According to HSE06, Mg replacing Al near the interface of an amorphous Al$_2$O$_3$ layer on amorphous InGa$_3$Zn$_2$O$_8$ (0.0 Å from interface 1 in a-InGa$_3$Zn$_2$O$_8$, coordinated by 5 O) (remark: one site in one model; a metastable level; involves a charge at which the stack's own anions bond to each other; this method missed its lab check) has a (+1/0) charge transition level above the VBM of amorphous InGa$_3$Zn$_2$O$_8$ of 1.13 eV, an energy from the +1/0 transition level up to the amorphous InGa$_3$Zn$_2$O$_8$ CBM of 1.73 eV, a (+1/0) charge transition level above the VBM of amorphous Al$_2$O$_3$ of 0.87 eV and an energy from the +1/0 transition level up to the amorphous Al$_2$O$_3$ CBM of 4.57 eV.